Simulation summary

Q: What does r²SCAN+U give for VInTl$_{2}$F$_{6}$ (P-1)?
A: The electron effective mass at 12° from the c axis is 7.2 m_e and the effective mass of electrons (12° from the normal to the a–c plane) is 12 m_e.

Task: estimate the DFT (r2SCAN) result for Pt2CuZn6 (C2/m) (remark: metallic, and in good metals electrons carry most of the heat).
Answer: Pugh's ratio B/G 3.13, speed of longitudinal sound waves 4.27 km s⁻¹, transverse wave speed c$_{T}$ 2.02 km s⁻¹, Debye velocity 2.27 km s⁻¹, Debye temperature T$_{D}$ 283 K and minimum lattice thermal conductivity 0.81 W/(m K)

Task: estimate the DFT (r2SCAN) result for Ni$_{7}$Nd$_{2}$P$_{4}$ (Pmn2$_{1}$).
Answer: absorption cross section per particle volume (C$_{abs}$/V) for a small sphere immersed in water, 400 to 700 nm 18 μm²/μm³ and absorption cross section per particle volume (C$_{abs}$/V) for a small sphere immersed in water, 700 to 1350 nm 6.2 μm²/μm³

Task: estimate the r²SCAN+U result for MoCrCa$_{2}$O$_{6}$ (P2$_{1}$/c).
Answer: elastic constant C$_{44}$ 94.9 GPa, elastic constant C$_{55}$ 84.9 GPa, elastic constant C$_{66}$ 108 GPa, elastic constant C$_{15}$ 3.8 GPa, elastic constant C$_{25}$ -4.5 GPa and elastic constant C$_{35}$ 5.3 GPa

Task: estimate the DFT (r2SCAN) result for PtY$_{2}$GeSi (C2/m).
Answer: bulk modulus K 103 GPa

Q: What does DFT (r2SCAN) give for In$_{5}$Rh$_{6}$Ta (Cmmm)?
A: The ε$_{2}$^inter(3 eV) is 14 and the ε$_{2}$^inter(5 eV) is 8.8.

Task: estimate the r²SCAN+rVV10 result for CuSe2Cl (P21/c).
Answer: hole effective mass at 4° from the a axis 0.99 m_e, hole effective mass along b 1.4 m_e and hole effective mass at 4° from the c* axis 15 m_e

Q: What does DFT (r2SCAN) give for Ga$_{3}$MgSc (Cmcm)?
A: The plasma frequency ω$_{p}$ is 4.23 eV, the v$_{F}$,rms is 7.07 ×10⁵ m/s, the ρ$_{0}$ × λ is 20.9 ×10⁻¹⁶ Ω m², the ω$_{p}$,min is 2.08 eV, the largest principal plasma frequency is 6.04 eV and the ρ$_{0λ}$ along the best axis is 10.5 ×10⁻¹⁶ Ω m².

Q: What does DFT (r2SCAN) give for PdSc (Pm-3m)?
A: The Bader volume averaged over Sc sites is 10.9 Å^3 and the Bader volume averaged over Pd sites is 24.9 Å^3.

Task: estimate the r²SCAN+rVV10 result for Mg2Al2Se4S (P-3m1).
Answer: Al NQCC (absolute value) 8.22 MHz, highest-frequency Al NQR line 2.47 MHz, V$_{zz}$(S) -2.14 ×10²¹ V/m², asymmetry parameter η of the S EFG tensor 0.00, S NQCC (absolute value) 3.59 MHz and highest-frequency S NQR line 1.80 MHz

Q: What does DFT (r2SCAN) give for BaSb$_{2}$Xe$_{5}$F$_{22}$ (Fmmm)?
A: The m$_{e}$* along b is 1.3 m_e, the c-axis electron effective mass is 1.4 m_e and the electron effective mass along the a axis is 2.3 m_e.

Q: What does r²SCAN+rVV10 give for Y$_{2}$LaTl$_{3}$Te$_{6}$ (C2/m)?
A: The electron effective mass along the a axis is 0.45 m_e, the m$_{e}$* along b is 0.61 m_e and the m$_{e}$* (⊥ ab) is 3.0 m_e.

Task: estimate the r²SCAN+U result for TlSrCeCl6 (P-31c).
Answer: size of the spin moment per cerium atom with spin-orbit interaction included 0.98 μ_B and net spin magnetisation including spin-orbit coupling 0.99 μB per formula unit

Task: estimate the DFT (r2SCAN) result for AlPdSc (Pnma).
Answer: n(Sc 3d) per atom summed over filled states 1.7, DOS-weighted average of E − E$_{F}$ over occupied Sc 3d states -2.15 eV, n(Pd 4d) per atom summed over filled states 9.3, DOS-weighted average of E − E$_{F}$ over occupied Pd 4d states -4.09 eV, n(Al 3p) per atom summed over filled states 2.5 and DOS-weighted average of E − E$_{F}$ over occupied Al 3p states -2.92 eV

Task: estimate the DFT (r2SCAN) result for Sn$_{3}$Au$_{4}$ (I-43d).
Answer: average QTAIM charge of Au -0.58 e and average QTAIM charge of Sn 0.77 e

Q: What does DFT (r2SCAN) give for Sn$_{2}$PtOsNb$_{2}$ (I-42d)?
A: The CBM effective mass is 0.30 m_e.

Q: What does DFT (r2SCAN) give for Zn$_{3}$Ag$_{2}$Mg$_{4}$ (P-3m1)?
A: The heat of formation is -0.11 eV per atom.

Q: What does r²SCAN+rVV10 give for HgGaCl4 (P-1)?
A: The NN Ga–Cl separation is 2.16 Å and the NN Hg–Cl separation is 2.52 Å.

Q: What does r²SCAN shifted to the HSE06 gap give for CrSbTe (P2$_{1}$3)?
A: The linear absorption coefficient (direct transitions, 589 nm) is 44 per μm and the limiting efficiency of a 0.5-micrometre-thick solar cell based on the direct absorption spectrum is 20.0 %.

Q: What does DFT (r2SCAN) give for ZrAsSe (Immm)?
A: The DOS-weighted average of E − E$_{F}$ over occupied Se 4p states is -3.02 eV.

Q: What does DFT (r2SCAN) give for Eu(BH4)2 (Pbcn)?
A: The elastic constant C$_{11}$ is 30.7 GPa, the elastic constant C$_{12}$ is 17.4 GPa, the elastic constant C$_{13}$ is 11.5 GPa, the elastic constant C$_{22}$ is 40.1 GPa, the elastic constant C$_{23}$ is 16.3 GPa and the elastic constant C$_{33}$ is 42.4 GPa.

Task: estimate the DFT (r2SCAN) result for C$_{8}$H$_{24}$N$_{4}$P$_{4}$ (I4$_{1}$/a).
Answer: r²SCAN energy gap without spin-orbit interaction 4.64 eV

Task: estimate the r²SCAN+rVV10 result for NpCrTl$_{2}$Se$_{4}$ (P2/m).
Answer: net spin moment 0.88 μB/atom

Q: What does DFT (r2SCAN) give for ZrBiGe$_{2}$O$_{8}$ (I-4m2)?
A: The bulk modulus K is 176 GPa.

Task: estimate the DFT (r2SCAN) result for ZnRh$_{2}$Fe (Fm-3m).
Answer: PDOS(E$_{F}$) of iron 3d orbitals per eV per atom of Fe 0.21, PDOS(E$_{F}$) of rhodium 4d orbitals per eV per atom of Rh 0.50 and PDOS(E$_{F}$) of zinc 3d orbitals per eV per atom of Zn 0.013

Q: What does r²SCAN+rVV10 give for C$_{12}$H$_{12}$I$_{3}$N$_{2}$Sb (P-1)?
A: The elastic constant C$_{45}$ is 0.4 GPa, the elastic constant C$_{46}$ is 2.1 GPa and the elastic constant C$_{56}$ is 0.1 GPa.

Task: estimate the DFT (r2SCAN) result for Ca3Hg (Pnma).
Answer: resistivity–mean free path product along the worst axis 46.2 ×10⁻¹⁶ Ω m² and spin polarization of the current 82 %

Q: What does DFT (r2SCAN) give for NiFeNb$_{6}$ (I4/mmm)?
A: The theoretical VBM–CBM gap is 0.00 eV.

Q: What does DFT (r2SCAN) give for Fe$_{10}$Er$_{9}$Ge$_{10}$ (Immm)?
A: The total magnetic moment without the 4f contribution is 0.00 μB per formula unit.

Q: What does DFT (r2SCAN) give for CrNdGe$_{3}$ (P6$_{3}$/mmc)?
A: The bulk modulus K is 82 GPa.

Task: estimate the DFT (r2SCAN) result for Au$_{5}$Sr$_{6}$ (Immm).
Answer: plasma frequency ω$_{p}$ 3.33 eV, v$_{F}$,rms 4.23 ×10⁵ m/s, ρ$_{0}$ × λ 20.0 ×10⁻¹⁶ Ω m², ω$_{p}$,min 2.82 eV, largest principal plasma frequency 3.89 eV and ρ$_{0λ}$ along the best axis 16.4 ×10⁻¹⁶ Ω m²

Q: What does r²SCAN+U give for PaCo$_{2}$K$_{2}$O$_{6}$ (P1)?
A: The energy above the convex hull is 131 meV/atom, the mass per unit volume is 4.74 g/cc and the energy of formation including the spin-orbit interaction is -2.199 eV per atom.